Simulation summary

compound  symmetry  method  result
Zr3PtAl3  Cmcm  DFT-r2SCAN  elastic constant C11 151 GPa; elastic constant C12 106 GPa; elastic constant C13 121 GPa; elastic constant C22 237 GPa; elastic constant C23 48.0 GPa; elastic constant C33 225 GPa
BiMg5  R32, no. 155  DFT-r2SCAN  plasma energy ħω_p 5.85 eV; vF,rms 7.91 ×10⁵ m/s; figure of merit ρ0λ 12.4 ×10⁻¹⁶ Ω m²; lowest free-carrier plasma energy 5.67 eV; plasma frequency along the direction where it is highest 6.19 eV; ρ0λ along the best axis 11.6 ×10⁻¹⁶ Ω m²
IrRh3Y4  P4/mmm, no. 123  DFT-r2SCAN  resistivity–mean free path product along the worst axis 19.3 ×10⁻¹⁶ Ω m²
Th11Ru12C18  I-43m  DFT-r2SCAN  ε2^inter(0.5 eV) 59; ε2^inter(0.75 eV) 42; ε2^inter(1 eV) 31; ε2^inter(1.25 eV) 23; ε2^inter(1.5 eV) 23; ε2^inter(2 eV) 20
MgO5Zr2  Cmcm, no. 63  DFT-r2SCAN  energy separation between the two highest valence bands 0.05 eV
Fr2I4Se  I4/mmm, no. 139  DFT-HSE06  theoretical minimum direct band gap 2.48 eV; theoretical band gap in the presence of spin-orbit coupling 2.31 eV; theoretical minimum vertical band gap in the presence of SOC 2.39 eV
As3P3SSc8  R-3m, no. 166  DFT-r2SCAN  wavelength at the reflectance minimum 420 nm; reflectivity at the dip wavelength 36 %
Hf3MgRu4  P4/mmm, no. 123  DFT-r2SCAN  real part of the dielectric function at 633 nm 8.6; imaginary relative permittivity (2nk) at 633 nm 21
Al2CoSe4  R-3m, no. 166  r2SCAN+rVV10  hole effective mass in the ab plane 0.81 m₀
PuRu3B2  P6/mmm  DFT-r2SCAN  Fermi-level density of states 0.89 per eV per atom
Ag2Br9CaCs3  P-3m1, no. 164  r2SCAN+rVV10  average atomic basin volume of cesium from Bader analysis 38.5 Å3; average atomic basin volume of silver from Bader analysis 17.0 Å3; average atomic basin volume of calcium from Bader analysis 13.1 Å3; average atomic basin volume of bromine from Bader analysis 36.5 Å3
LaPd2SbSn  P4/nmm, no. 129  DFT-r2SCAN  resistivity–mean free path product along the worst axis 41.2 ×10⁻¹⁶ Ω m²
Nd4O7Pd  P-1, no. 2  DFT-r2SCAN  energy separation between the two highest valence bands 0.01 eV
BaCa2Mg2  P4/mbm  DFT-r2SCAN  real part of the dielectric function at 633 nm -6.4; imaginary relative permittivity (2nk) at 633 nm 8.9
CuRbSe4Sm2  Cmcm, no. 63  r2SCAN+rVV10  electron effective mass along [100] 0.28 m₀; electron m* (∥ b) 0.95 m₀; conduction-band effective mass along c 2.1 m₀
BBa2Pd6Sb  R-3m, no. 166  DFT-r2SCAN  ε2^inter(0.5 eV) 77; ε2^inter(0.75 eV) 41; ε2^inter(1 eV) 21; ε2^inter(1.25 eV) 12; ε2^inter(1.5 eV) 11; ε2^inter(2 eV) 17
Rh5TiZn2  I4/mmm, no. 139  DFT-r2SCAN  Ti-site Vzz -0.40 ×10²¹ V/m²; asymmetry parameter η of the Ti EFG tensor 0.00; absolute value of the nuclear quadrupole coupling constant of titanium 2.42 MHz; highest Ti NQR frequency 0.518 MHz; Zn-site Vzz -0.84 ×10²¹ V/m²; asymmetry parameter η of the Zn EFG tensor 0.00
CaCoSi  P4/nmm, no. 129  r2SCAN+rVV10  C_abs/V of a small sphere in water (400–700 nm) 23 μm²/μm³; C_abs/V of a small sphere in water (700–1350 nm) 8.5 μm²/μm³
LiO6OsY2  P21/c, no. 14  DFT-r2SCAN  4d-projected electron count per Y site in the occupied bands 1.2; mean energy of the filled yttrium 4d states measured from the valence band edge -4.19 eV; 5d-projected electron count per Os site in the occupied bands 5.3; mean energy of the filled osmium 5d states measured from the valence band edge -4.56 eV; 2p-projected electron count per O site in the occupied bands 4.9; mean energy of the filled oxygen 2p states measured from the valence band edge -3.64 eV
NiPd4Sn3Sr2  P-4m2, no. 115  DFT-r2SCAN  K0 81 GPa
HfCuSn2  P4/nmm  DFT-r2SCAN  volume 19.7 A^3/atom
TaNb12Sn3  Pmmm  DFT-r2SCAN  ε2^inter(3 eV) 19; ε2^inter(5 eV) 11
AgSnTi  P63/mmc, no. 194  DFT-r2SCAN  wavelength at the reflectance minimum 500 nm; reflectivity at the dip wavelength 45 %
ScSi3  Cmcm, no. 63  DFT-r2SCAN  average net Bader charge per Sc atom 1.48 e; average net Bader charge per Si atom -0.49 e
lithium barium orthosilicate (Li2BaSiO4)  P63cm, no. 185  r2SCAN shifted to the HSE06 gap  energy at which direct absorption first reaches 1 per micrometre 7.18 eV; theoretical absorption threshold measured from the band-gap energy 0.87 eV; energy at which direct absorption first reaches 10 per micrometre 7.41 eV; direct optical absorption coefficient α at λ = 589 nm 0.00 per μm; η_max of an ideal 0.5 μm thick solar cell (direct transitions only) 0.0 %
Br6CeK3  P21/c, no. 14  r2SCAN+U  heat of formation -2.10 eV atom⁻¹
Na2S6Sn2Zn  Fdd2, no. 43  r2SCAN+rVV10  m*_DOS (electrons) 0.32 m₀; conduction band effective density of states Nc at 300 K 4.6e+18 cm⁻³; energy difference between the first and second conduction bands 0.50 eV; effective mass of holes 2.4 m₀; valence-band density-of-states effective mass 3.8 m₀; NV (300 K) 1.8e+20 cm⁻³
AlLa16Mg3Ni4  R3m, no. 160  DFT-r2SCAN  resistivity–mean free path product along the worst axis 45.4 ×10⁻¹⁶ Ω m²
CaIrMg4  Pmma, no. 51  DFT-r2SCAN  shortest Mg–Ir bond length 2.62 Å; shortest Ca–Ir bond length 2.97 Å
Ag2In5Y4  P2/m, no. 10  DFT-r2SCAN  reflectivity at 450 nm 50 %; reflectivity at 550 nm 50 %; reflectivity at 633 nm 50 %; reflectivity at 650 nm 51 %
Ba3Ga2Zn  Cmmm, no. 65  DFT-r2SCAN  L* 85; CIELAB a* 0.00; colour coordinate b* 2; C*ab 2
TiPtAl  P-62c  DFT-r2SCAN  Fermi-level density of states 0.43 per eV per atom